Simulation summary

La3VSb5 (P63/mcm) by PET-OMat-S (machine-learned potential) -> modulus of rigidity (Hill average) 29.49 GPa, VRH Young's modulus 75.56 GPa, C$_{11}$ 99.53 GPa, C$_{12}$ 44.29 GPa, C$_{13}$ 31.16 GPa, C$_{33}$ 105.3 GPa
Ti$_{3}$ScN$_{4}$ (P6$_{3}$/mmc) by GFN1-xTB (tight binding) -> modulus of rigidity (Hill average) 75.30 GPa, VRH Young's modulus 195.9 GPa, C$_{11}$ 293.7 GPa, C$_{12}$ 133.9 GPa, C$_{13}$ 103.5 GPa, C$_{33}$ 225.7 GPa